1. silicon, interstitial Rh (Rh_i), charge 0, spin 1/2, about C2v symmetry, nucleus: Si with 4 Si at 2.34 to 2.36 Å, 4.84 Å from the atom with the most spin, mean of 2 alike: PBEsol on HSE06 geometries (remark: not a gapped ground state in this method; sensitive to the k-mesh; the isotropic part lacks core polarization) isotropic ²⁹Si hyperfine parameter A_iso 2.46 MHz, ²⁹Si anisotropic HFCC A_aniso (A∥ = A_iso + 2A_aniso) 0.13 MHz
2. 4H-silicon carbide, missing Si atom (v_Si), 4H polytype, charge -1, spin 3/2, on the hexagonal site of Si, about C3v symmetry, nucleus: Si with 4 C at 1.89 Å, 4.66 Å from the atom with the most spin, mean of 3 alike: HSE06 hybrid DFT (remark: the isotropic part lacks core polarization) isotropic ²⁹Si hyperfine parameter A_iso -1.33 MHz, ²⁹Si anisotropic HFCC A_aniso (A∥ = A_iso + 2A_aniso) -0.28 MHz
3. β-silicon nitride, Mn substitutional on Si (Mn_Si), charge -2, spin 5/2, about Cs symmetry, nucleus: Si with 4 N at 1.65 to 1.76 Å, 3.13 Å from the atom with the most spin, mean of 2 alike: HSE06 hybrid DFT (remark: the isotropic part lacks core polarization) isotropic ²⁹Si hyperfine parameter A_iso -3.61 MHz, ²⁹Si anisotropic HFCC A_aniso (A∥ = A_iso + 2A_aniso) -0.48 MHz